DFT results

When Cs₂PbCl₂Br₂ (I4/mmm) is calculated with r²SCAN, the electron effective mass m* is 0.34 m_e. We ran LMBJ on Zn₃SnSi₂O₉ (C2) and found that its electron effective mass m* is 0.62 m_e. We ran r²SCAN+D3(BJ) on Mo₂S₃Te (P2/m) and found that its electron effective mass m* is 0.66 m_e. When Pb2InGa3O8 (R-3m) is calculated with GGA-PBEsol, the electron effective mass m* is 0.88 m_e. We ran r²SCAN on Zn2Ta3NbN8 (R-3m) and found that its electron effective mass m* is 0.20 m_e. When W₂Mo₂S₂Te₅Se (Cm) is calculated with r²SCAN+D3(BJ), the electron effective mass m* is 0.66 m_e. We ran rVV10 on Sr₂TeBr₂ (R3̄m) and found that its electron effective mass m* is 0.56 m_e. We ran GGA-PBEsol on CsTiTeSe (Cc) (remark: doubtful: the gap is so narrow that the bands may be inverted) and found that its electron effective mass m* is 1.64 m_e. We ran HISS on Ga₂SiS (I4̄2d) and found that its electron effective mass m* is 0.43 m_e. When Ag₄SiGeS₆ (Cm) is calculated with GGA-PBEsol, the electron effective mass m* is 0.17 m_e. When an atomically thin sheet of PoHgSe₂ (C2/m) (2 layers) is calculated with MGGAC, the electron effective mass m* is 0.41 m_e. When RuOs₂P₁₂ (P1̄) is calculated with r²SCAN, the electron effective mass m* is 0.50 m_e. We ran GGA-PBEsol on MgHgZn₂TeSe₃ (Cm) and found that its electron effective mass m* is 0.08 m_e. When AlInGa₂O₆ (P3₁) is calculated with TASK, the electron effective mass m* is 0.43 m_e. We ran rev-vdW-DF2 on HfSn₂S₆ (C2/m) and found that its electron effective mass m* is 0.67 m_e. We ran optB86b-vdW on Zn3Sb2O6 (P21/c) and found that its electron effective mass m* is 1.90 m_e.